{"formula": "intermetallic TiTcGa", "sg": "I4mm", "xc": "r²SCAN", "occupation n_4p per Ga atom": 2.4, "barycentre of the filled part of the Ga 4p band referenced to the valence band edge Ev [eV]": -3.11}
{"formula": "La3CoSi3 (lanthanum cobalt silicide)", "sg": "C2/m", "xc": "r²SCAN", "occupation n_5d per La atom": 2.3, "centroid of the occupied La 5d PDOS (EF = 0) [eV]": -2.02, "occupation n_4f per La atom": 0.1, "centroid of the occupied La 4f PDOS (EF = 0) [eV]": -1.55, "occupation n_3d per Co atom": 7.8, "centroid of the occupied Co 3d PDOS (EF = 0) [eV]": -2.06}